Relaxed structures from a DFT study of the aqueous cleavage of the Si-N bond of Si(OH)2F-NHSiH3 (a cluster model of silicon nitride) by F⁻ with NH4⁺; 3 further explicit waters, its parts already together

They can include metastable forms and fragments. Learned potentials proposed many of the starting structures.

The reactants' complex (2 F, 16 H, 2 N, 5 O and 2 Si atoms, singlet), relaxed in B3LYP-D4 in a continuum of water:
27
pbc="F F F"
O -0.718 -1.702 -0.154
Si 0.11 -1.154 -1.454
O -0.321 0.311 -1.979
F -0.381 -2.154 -2.629
N 1.787 -1.273 -1.204
Si 3.102 -0.265 -1.727
F -0.299 2.193 -0.323
N -2.142 1.195 1.314
O 0.005 -0.625 2.179
O -3.418 -0.989 -0.04
O 1.558 1.416 1.33
H -2.716 1.886 1.803
H -0.301 1.096 -1.333
H 2.081 -2.121 -0.713
H 4.117 -0.185 -0.647
H 3.778 -0.798 -2.94
H 2.58 1.084 -2.037
H -1.469 1.668 0.649
H -0.436 -1.362 0.743
H -2.747 0.528 0.79
H -1.588 0.649 1.991
H 0.662 0.089 1.958
H 0.431 -1.19 2.841
H -2.515 -1.362 -0.155
H -3.74 -0.834 -0.941
H 0.889 1.784 0.688
H 1.691 2.113 1.99

The products' complex (2 F, 16 H, 2 N, 5 O and 2 Si atoms, singlet), relaxed in B3LYP-D4 in a continuum of water:
27
pbc="F F F"
O 3.418 -0.417 1.225
Si 1.964 -0.185 0.426
O 1.897 0.679 -1.024
F 1.786 1.298 1.277
N -0.942 -2.719 -0.197
Si -1.547 -1.826 -1.566
F 2.184 -1.662 -0.46
N -1.559 0.944 1.662
O 0.534 -0.735 1.094
O -0.242 2.264 -1.711
O -0.115 3.267 0.871
H 3.86 -1.24 0.97
H 2.023 0.11 -1.797
H -0.354 -3.526 -0.417
H -2.184 -0.588 -1.053
H -0.39 -1.484 -2.425
H -2.55 -2.557 -2.389
H -2.345 0.723 1.042
H -1.64 -3.014 0.49
H 0.507 1.66 -1.484
H -0.245 3.064 -0.086
H 0.122 -1.535 0.667
H -1.873 0.897 2.636
H -1.016 1.685 -1.785
H -0.771 0.261 1.493
H 0.675 2.735 1.092
H -1.198 1.901 1.446

An intermediate (2 F, 16 H, 2 N, 5 O and 2 Si atoms, singlet), relaxed in B3LYP-D4 in a continuum of water:
27
pbc="F F F"
O 0.773 0.84 -1.571
Si 1.541 0.77 -0.071
O 2.635 1.973 0.332
F 0.222 1.707 0.578
N 1.17 -0.554 1.011
Si 2.276 -1.831 1.421
F 2.832 -0.153 -0.745
N -0.923 -1.876 -0.686
O -1.706 1.648 -2.312
O -3.013 -0.051 -0.58
O -2.072 0.956 1.831
H 1.254 0.39 -2.28
H 2.227 2.731 0.774
H 0.498 -0.334 1.745
H 2.414 -2.815 0.319
H 1.701 -2.537 2.597
H 3.634 -1.359 1.794
H -0.573 -1.966 -1.646
H -1.76 -1.232 -0.671
H -1.187 -2.803 -0.337
H -0.173 -1.471 -0.081
H -1.802 2.592 -2.114
H -0.784 1.416 -2.034
H -2.639 0.608 -1.214
H -2.802 0.324 0.307
H -1.236 1.286 1.437
H -2.506 1.741 2.197

An intermediate (2 F, 16 H, 2 N, 5 O and 2 Si atoms, singlet), relaxed in B3LYP-D4 in a continuum of water:
27
pbc="F F F"
O 1.196 -0.403 0.233
Si 0.876 1.177 0.582
O -0.345 1.668 1.567
F 1.664 2.348 -0.264
N -0.362 1.119 -1.021
Si 0.307 0.322 -2.49
F 2.012 1.282 1.822
N 3.2 -1.713 1.407
O -0.803 -2.258 0.412
O -2.805 -0.615 -0.393
O -3.006 1.766 0.95
H 1.973 -0.868 0.716
H -1.281 1.736 1.259
H -0.659 2.078 -1.235
H 0.023 -1.122 -2.395
H -0.392 0.897 -3.664
H 1.752 0.6 -2.587
H -1.232 0.62 -0.769
H 3.05 -1.84 2.411
H 3.33 -2.647 1.009
H 4.092 -1.223 1.304
H -0.06 -1.606 0.362
H -0.878 -2.482 1.352
H -3.17 -0.936 -1.231
H -2.137 -1.289 -0.103
H -3.259 2.465 0.329
H -3.084 0.927 0.439
